Calculated properties

| Formula | Case | Method | Remark | Result |
|---|---|---|---|---|
| a-InGaZnO (In:Ga:Zn = 1:4:1) | O atom (bonded to 1 In, 2 Ga and 1 Zn; 3.99 Å from the defect) at interstitial H (charge -1; as H on metal; nearest metals Ga at 1.7 Å, Zn at 1.9 Å, Zn at 2.6 Å, Ga at 3.1 Å and Ga at 3.3 Å) | LAK on r2SCAN geometries | such values missed their lab check; a learned potential made the glass; usually not the lowest form at this charge | ¹⁷O quadrupolar coupling constant C_Q 2.23 MHz |
| a-InGaZnO (In:Ga:Zn = 2:3:1) | O atom (bonded to 2 Ga and 1 Zn at 1.83 to 1.98 Å), defect-free quenched configuration #5 | HSE06 on r2SCAN geometries | such values missed their lab check; a learned potential made the glass | ¹⁷O quadrupolar coupling constant C_Q 6.32 MHz |
| gallium zinc oxide (amorphous, 2 Ga per 1 Zn) | O atom (bonded to 2 Ga and 1 Zn; 2.88 Å from the defect) at an O vacancy (charge +2; the missing O was bonded to 3 Ga; nearest metals Ga at 1.7 Å, Ga at 1.9 Å, Ga at 2.5 Å, Ga at 3.3 Å and Zn at 3.3 Å) | LAK on r2SCAN geometries | such values missed their lab check; a learned potential made the glass; includes a lasting rearrangement of the glass | ¹⁷O quadrupolar coupling constant C_Q 4.33 MHz |
| gallium zinc oxide (amorphous, 5 Ga per 1 Zn) | O atom (bonded to 3 Ga and 1 Zn; to 2 Ga and 1 Zn without the defect; 2.95 Å from the defect) at interstitial H (charge -1; as a hydroxyl; nearest metals Ga at 2.5 Å, Ga at 2.5 Å, Ga at 2.5 Å, Zn at 2.6 Å and Ga at 3.2 Å) | LAK on r2SCAN geometries | such values missed their lab check; a learned potential made the glass; metals trap two of the electrons | ¹⁷O quadrupolar coupling constant C_Q -2.69 MHz |
| indium gallium oxide (amorphous, 2 In per 1 Ga) | O atom (bonded to 1 In and 2 Ga at 1.82 to 2.08 Å), defect-free quenched configuration #7 | HSE06 on r2SCAN geometries | such values missed their lab check; a learned potential made the glass | ¹⁷O quadrupolar coupling constant C_Q 6.24 MHz |
| indium zinc oxide (amorphous, 1 In per 1 Zn) | O atom (bonded to 3 In and 1 Zn at 2.05 to 2.40 Å), defect-free quenched configuration #5 | HSE06 on r2SCAN geometries | such values missed their lab check; a learned potential made the glass | ¹⁷O quadrupolar coupling constant C_Q 4.08 MHz |
| a-InGaZnO (In:Ga:Zn = 3:2:1) | O atom (bonded to 3 In and 1 Ga at 2.05 to 2.20 Å), defect-free quenched configuration #7 | r2SCAN | such values missed their lab check; a learned potential made the glass | ¹⁷O quadrupolar coupling constant C_Q -1.99 MHz; η (EFG) 0.32 |
| a-InGaZnO4 (cooling rate 3 K/ps) | O atom (bonded to 2 In, 1 Ga and 1 Zn; 3.78 Å from the defect) at an O vacancy (charge +2; the missing O was bonded to 2 In and 2 Zn; nearest metals Zn at 2.1 Å, In at 2.2 Å, In at 2.3 Å, Zn at 2.5 Å and Ga at 2.7 Å) | HSE06 on r2SCAN geometries | such values missed their lab check; a learned potential made the glass; includes a lasting rearrangement of the glass | ¹⁷O quadrupolar coupling constant C_Q 2.29 MHz |